Simulation summary

Crystal & Space group & System & Theory & Computed bandgap energy [eV] \\
\hline
InPdGd (10-10) surface & P-62m & d$_{slab}$ = 13.1 Å & DFT (PBEsol) & 0.00 \\